Computed values

Ga12RuY4 (#229)
functional: r2SCAN
Ga 4p electron count per atom (filled states): 2.0
centre of gravity of the occupied Ga 4p states with respect to the Fermi energy: -3.20 eV

Sc2CeRb2Se6 (#12)
functional: r²SCAN+rVV10
elastic modulus c11: 71.1 GPa
elastic modulus c12: 23.4 GPa
elastic modulus c13: 17.1 GPa
elastic modulus c22: 72.3 GPa
elastic modulus c23: 18.3 GPa
elastic modulus c33: 53.2 GPa

UTl2RbI6 (#146)
functional: r²SCAN+U
electron effective mass: 3.30 m0

Zn2CuY (#63)
functional: r2SCAN
mean Y Bader volume: 15.8 Å^3
mean Cu Bader volume: 17.1 Å^3
mean Zn Bader volume: 18.0 Å^3

Cu3Si (Pm-3n)
functional: r2SCAN
Cu 3d electron count per atom (filled states): 9.7
centre of gravity of the occupied Cu 3d states with respect to the Fermi energy: -3.95 eV
Si 3p electron count per atom (filled states): 3.5
centre of gravity of the occupied Si 3p states with respect to the Fermi energy: -4.73 eV

Co6TiP4 (#187)
functional: r2SCAN
unscreened intraband plasma energy: 1.63 eV
lowest bare plasma energy over all polarisations: 1.45 eV
ħω of the lowest plasmon: 21.86 eV
fraction of incident sunlight absorbed by an opaque specimen: 47 %
fraction of daylight transmitted by a 10-nm-thick film: 18 %
hyperbolic spectral bandwidth Δ(ħω): 0.00 eV

Rb6Ba4Cu12Se13 (Im-3)
functional: r²SCAN+rVV10
rate of change of the band gap with pressure: 83.1 meV/GPa
calculated dE_g/d ln V: -3.16 eV
calculated logarithmic volume derivative of the minimum direct bandgap: -3.16 eV
bulk modulus (K): 38.0 GPa

Zn2AgBa2 (#38)
functional: r2SCAN
real part ε1 of the complex permittivity for 633 nm light: -5.7
ε″(633 nm): 13

ZnTiY2As2O2 (#115)
functional: r2SCAN
As 4s electron count per atom (filled states): 1.6
centre of gravity of the occupied As 4s states with respect to the Fermi energy: -11.98 eV
As 4p electron count per atom (filled states): 4.1
centre of gravity of the occupied As 4p states with respect to the Fermi energy: -3.75 eV
O 2p electron count per atom (filled states): 4.9
centre of gravity of the occupied O 2p states with respect to the Fermi energy: -5.09 eV

In2Ba5 (#15)
functional: r2SCAN
nearest-neighbour bond length d(Ba–In): 3.48 angstrom

SnAgLa (#187)
functional: r2SCAN
interband contribution to ε2 at 3 eV: 12
interband contribution to ε2 at 5 eV: 8.2

CdCs2Ge (#63)
functional: r2SCAN
Ge 4p electron count per atom (filled states): 4.0
mean energy of the filled germanium 4p states measured from the valence band edge: -1.12 eV